Simulation summary

- Ba2PtAu in P21/m: r2SCAN meta-GGA C11 58.5 GPa, C12 31.9 GPa, C13 26.2 GPa, C22 57.1 GPa, C23 36.3 GPa, C33 60.4 GPa
- HfZr2P in Cmcm: r2SCAN meta-GGA ρλ figure of merit along the worst transport axis 22.5 ×10⁻¹⁶ Ω m²
- Ba2Bi2O2Te3 in C2/m: r2SCAN+rVV10 computed aV (lowest direct gap) 0.39 eV, modulus of hydrostatic compression 35.7 GPa
- RbCd4AsP2 in R-3m: r2SCAN+rVV10 Cd–P nearest-neighbor distance 2.57 Å, Cd–As nearest-neighbor distance 2.80 Å, Rb–P nearest-neighbor distance 3.47 Å
- Ti2CoPdCu2Al2 in P-4m2: r2SCAN meta-GGA average QTAIM atomic volume of Ti 9.9 Å3, average QTAIM atomic volume of Co 18.2 Å3, average QTAIM atomic volume of Pd 22.0 Å3, average QTAIM atomic volume of Cu 16.1 Å3, average QTAIM atomic volume of Al 8.3 Å3
- LaY4Al2 in R-3m: r2SCAN meta-GGA C11 90.4 GPa, C12 36.6 GPa, C13 18.7 GPa, C33 111 GPa, C44 29.6 GPa, C14 14.0 GPa
- Ca2ZrSnO6 in R3: r2SCAN meta-GGA E_form -3.0 eV per atom
- Ba6PtAg in P-31c: r2SCAN meta-GGA E_form -0.3 eV per atom
- Mn3Fe in Cmmm: r2SCAN meta-GGA first-neighbor distance r(Fe–Fe) 2.67 Å, first-neighbor distance r(Mn–Mn) 2.67 Å
- Sn2TaNbSe4 in P-6m2: HSE06 hybrid DFT computed electronic band gap Eg with SOC included 0.00 eV
- YNi(SO4)(OH)3 in Pnma: r2SCAN+U H–O nearest-neighbor distance 0.97 Å, S–O nearest-neighbor distance 1.47 Å, Ni–O nearest-neighbor distance 2.02 Å, Y–O nearest-neighbor distance 2.28 Å
- HfTiAs in I4/mmm: r2SCAN meta-GGA bulk elastic modulus 152 GPa
- Ba3InHf2O9 in P-3m1: r2SCAN meta-GGA Hf quadrupolar coupling constant CQ (absolute value) 5.93 MHz, highest nuclear quadrupole resonance frequency of hafnium 1.27 MHz
- C2H6MnO6P2 in P-1: r2SCAN+rVV10 Mn 3d PDOS per atom integrated over occupied states 5.2, normalized first moment of the occupied Mn 3d projected density of states about the VBM -1.67 eV, H 1s PDOS per atom integrated over occupied states 0.5, normalized first moment of the occupied H 1s projected density of states about the VBM -6.74 eV, C 2p PDOS per atom integrated over occupied states 3.2, normalized first moment of the occupied C 2p projected density of states about the VBM -5.86 eV
- Sr2GeSbAs in P2_1/m: r2SCAN+rVV10 imaginary part of the interband dielectric function at 3 eV 12, imaginary part of the interband dielectric function at 5 eV 8.3
- Mg4NbPt5 in P4/mmm: r2SCAN meta-GGA hyperbolic window width 0.00 eV, mean ε2 over 800–2500 nm (interband only, no Drude term) 43
- C18H10N2O2S2 in Cc: r2SCAN+rVV10 electron effective mass at 3° from the a axis 3.7 m₀, me* at 3° from the ab-plane normal 18 m₀
- AlPoCl in Pnnm: r2SCAN+rVV10 E_form -1.0 eV per atom
- CsCl-type rubidium fluoride: r2SCAN meta-GGA average partial charge on rubidium by Bader partitioning 0.88 e, average partial charge on fluorine by Bader partitioning -0.88 e
- C3H4EuN4O3 in P2_1/c: r2SCAN+rVV10 atomic volume 11 Å^3/atom
- Sr3LaV4O12 in I4/m: r2SCAN+U Fermi-level density of states 0.078 per eV per atom
- Pd3BiSe in Imma: r2SCAN meta-GGA atomic volume 20 Å^3/atom
- C15H17AuBrN5 in P-1: r2SCAN+rVV10 E_form 0.0 eV per atom
- Bi4V2O11 in Cm: r2SCAN meta-GGA C44 21.2 GPa, C55 41.2 GPa, C66 47.1 GPa, C15 13.0 GPa, C25 3.4 GPa, C35 24.5 GPa